We ran PET-OMAD-S+D3(BJ) (machine-learned potential) on Al<sub>2</sub>Mg<sub>2</sub>Se<sub>3</sub>Te<sub>2</sub> (space group P-3m1) and found that its incompressibility is 41 GPa.

We ran r²SCAN+rVV10 on MnCd<sub>2</sub>ICl<sub>5</sub> (space group Cm) and found that its net magnetization is 0.56 Bohr magnetons per atom.

When β-TiBr<sub>3</sub> (space group P6<sub>3</sub>/mcm) (pressurized to 3 GPa) is calculated with DFT (LDA) (remark: doubtful: the average over energy may be far from the value at the Fermi level itself, and can even change the other way), the D(E) averaged from about 0.2 eV below to about 0.2 eV above E<sub>F</sub> is 0.845 states/eV per atom.

We ran rVV10 on Al<sub>3</sub>Sc<sub>2</sub>YN<sub>6</sub> (space group P-3m1) and found that its volume is 10.7 A^3/atom.